Calculated properties

Within r2SCAN+rVV10, SnLa3O (111) (Pm-3m) is found to have an electron work function of 3.26 eV.
Al2OsFeTa2 (22-1) (C2/m) was studied in r2SCAN meta-GGA, where its electron work function equals 4.37 eV.